Computed values

compound & system & method & remark & lowest formation energy plus long-range migration barrier (charge +1) [eV] \\
\hline
hydrogen interstitial (H_i) in amorphous In-Sn oxide with In:Sn = 5:1 & sample-averaged, Fermi level at the conduction band minimum (n-type limit), ½H$_2$ reference & HISS & a learned potential made the glass; the activation energy is too high, to judge by measurements on In-Ga-Zn oxides & 0.07 \\